Si(100)-(2×1), with one Cl on each dimer atom, etch step (*Si)2(*SiCl)Si• + C2F6(g) → (*Si)2(*SiCl)SiF + CF3(CF2)(g) (the dangling bond taking F from C2F6), 1.18 nm² cell / RPBE//r²SCAN+rVV10 (remark: r2SCAN+rVV10 missed its lab check on barriers; semilocal DFT tends to lower or remove radicals' barriers) / activation barrier (from the adsorbed state) 0.93 eV / transition-state energy (relative to the separated reactants) 1.14 eV / reverse barrier (from the adsorbed products) 1.45 eV / overall barrier (largest rise from any state to a later one, desorption included) 1.14 eV
β-Si3N4(0001) with 6.0 surface NH2 and 6.0 surface NH species per square nanometre, reaction N-HfCl2(NH2)* + NH3 → N-HfCl(NH2)2* + HCl (co-reactant's ligand exchange; following N-H* + HfCl4 → N-HfCl3* + HCl and then N-HfCl3* + NH3 → N-HfCl2(NH2)* + HCl; the grafted Hf is bonded to one N and three NH2 of the surface), 1.50 nm² surface cell / rev-vdW-DF2//r²SCAN+rVV10 (remark: r2SCAN+rVV10 missed its lab check on barriers) / activation barrier (from an intermediate) 1.13 eV / transition-state energy (relative to the separated reactants) 0.48 eV / reverse barrier (from the adsorbed products) 0.89 eV / overall barrier (largest rise from any state to a later one, desorption included) 1.91 eV
clean Si(001)-2x1, reaction SiH3Cl(g) → SiH2Cl* + H* (dissociative adsorption) at neighbouring atoms of two dimers in one row (bare Ge and bare Ge), 2.36 nm² surface cell / RPBE//r²SCAN+rVV10 (remark: r2SCAN+rVV10 missed its lab check on barriers; a state with two lone dangling bonds may have a lower, spin-polarized form) / activation barrier (from the adsorbed state) 0.40 eV / transition-state energy (relative to the separated reactants) 0.63 eV / reverse barrier 1.25 eV / overall barrier (largest rise from any state to a later one) 0.63 eV
methylated amorphous SiO2 (a model of SiOCH), with 2.8 Si-CH3 and 1.4 OH per nm², reaction O-H* + SiHCl3 → O-SiCl3* + H2, 1.45 nm² cell / HSE06-D3(BJ)//r²SCAN+rVV10 (remark: r2SCAN+rVV10 missed its lab check on barriers; one patch of a glass that a learned potential made; the slab may have a lower form) / activation barrier (from the adsorbed state) 1.69 eV / transition-state energy (relative to the separated reactants) 1.06 eV
amorphous Ta2O5 with 4.7 OH per nm², reaction O-H* + Ru(PhEt)(Et-chd) → O-Ru(Et-chd)(PhEt·H)* (Ru(PhEt)(Et-chd) = (1-ethyl-1,4-cyclohexadiene)(ethylbenzene)ruthenium), 1.27 nm² cell / ωB97M-V//r²SCAN+rVV10 (remark: r2SCAN+rVV10 missed its lab check on barriers; a lower path may exist; one patch of a glass that a learned potential made; the slab has a lower form) / activation barrier (from the adsorbed state) 1.31 eV / transition-state energy (relative to the separated reactants) -0.29 eV